Computed values

CuAl2-type FeSn2 by PBEsol+DMFT (remark: not the ground state) -> largest screened d-shell local moment in the paramagnetic phase 1.186 μB, largest instantaneous d-shell moment m_inst 2.009 μB
Co2AlGe (Fm-3m), Si-on-Al substitution, site fraction 1/8 by PBEsol+DMFT -> largest screened d-shell local moment in the paramagnetic phase 0.341 μB, largest instantaneous d-shell moment m_inst 1.348 μB
Ba2HfNbO6 (I4/mmm) by PBEsol+DMFT -> largest screened d-shell local moment in the paramagnetic phase 0.392 μB, largest instantaneous d-shell moment m_inst 1.478 μB
fergusonite LaNbO4, Mo-on-La substitution, site fraction 1/4 by PBEsol+DMFT -> largest screened d-shell local moment in the paramagnetic phase 2.757 μB, largest instantaneous d-shell moment m_inst 2.927 μB
Zr3Ti2Ag (P4/mmm) by PBEsol+DMFT -> largest screened d-shell local moment in the paramagnetic phase 0.171 μB, largest instantaneous d-shell moment m_inst 1.648 μB, quasiparticle mass enhancement 1/Z 1.084
L12 Fe3Pt (Pm-3m), V substituting for Pt, 1 in 8 by PBEsol+DMFT -> largest screened d-shell local moment in the paramagnetic phase 2.221 μB, largest instantaneous d-shell moment m_inst 2.612 μB
FeCo5B2 (P21) by PBEsol+DMFT -> largest screened d-shell local moment in the paramagnetic phase 1.468 μB, largest instantaneous d-shell moment m_inst 2.182 μB, quasiparticle mass enhancement 1/Z 2.130
Hf6CoZn2 (P-62m) by PBEsol+DMFT -> largest screened d-shell local moment in the paramagnetic phase 0.082 μB, largest instantaneous d-shell moment m_inst 1.416 μB